r2SCAN+rVV10 gives Cs₂Pt₃US₆ (space group Fmmm) an electron band mass of 1.80 m_e. r²SCAN predicts that TlCu(SeO₄)₂ (space group R3̄) has an electron band mass of 4.90 m_e. r²SCAN gives Pr₂WN₄ (space group Fddd) an electron band mass of 0.36 m_e. r2SCAN+rVV10 predicts that La₃GeS₆ (space group Cmc2₁) has an electron band mass of 1.40 m_e. r2SCAN+rVV10 gives KTlCdSe₂ (space group C2/m) an electron band mass of 0.59 m_e. r2SCAN+rVV10 predicts that CuC₂O₂N₂H₁₀Cl₂ (space group P1̄) has an electron band mass of 25.00 m_e. r²SCAN gives KBC₉N₃F₅ (space group P2₁/c) an electron band mass of 1.40 m_e. r²SCAN predicts that CaTiF₆ (space group R3̄) has an electron band mass of 10.00 m_e. Experimentally, ZnS (phase not stated) has an electron mass of 0.28 m_e (at Γ). r²SCAN predicts that ZnS (space group P63mc) has an electron band mass of 0.20 m_e. r2SCAN+rVV10 gives NaC3H2O3N3·H2O (space group P-1) an electron band mass of 6.50 m_e. r2SCAN+rVV10 predicts that Tl₃SmY₂Se₆ (space group C2/m) has an electron band mass of 0.77 m_e. r2SCAN+rVV10 predicts that HfS₂Cl₂ (space group C2/m) has an electron band mass of 1.90 m_e. r2SCAN+rVV10 predicts that Ag₂ZnP₂S₆ (space group C2/c) has an electron band mass of 0.33 m_e. r2SCAN+rVV10 predicts that HgSeCl (space group P-1) has an electron band mass of 0.27 m_e. r2SCAN+U predicts that Ba₂Fe₂O₅ (space group Imma) has an electron band mass of 2.00 m_e. r²SCAN predicts that KPd₂O₃ (space group R3̄m) has an electron band mass of 4.10 m_e. r2SCAN+rVV10 predicts that FrFe₂Se₃ (space group Cmcm) has an electron band mass of 5.00 m_e. r2SCAN+U predicts that Ac₃FeO₆ (space group Cmc2₁) has an electron band mass of 2.80 m_e. r2SCAN+rVV10 gives CsCuZnSe₂ (space group Cmme) an electron band mass of 0.45 m_e. r2SCAN+rVV10 predicts that C₆H₁₅N₃O₁₀P₂ (space group P2₁) has an electron band mass of 15.00 m_e. r2SCAN+rVV10 predicts that C6H7ClINO4 (space group P-1) has an electron band mass of 4.40 m_e. r²SCAN gives ilmenite-type MgSnO₃ an electron band mass of 0.33 m_e. r²SCAN gives Na₅Tm₄Si₄O₁₆F (space group I4̄) an electron band mass of 0.50 m_e. r2SCAN+rVV10 predicts that C₁₁H₁₃N₅O₄ (space group P2₁) has an electron band mass of 6.80 m_e.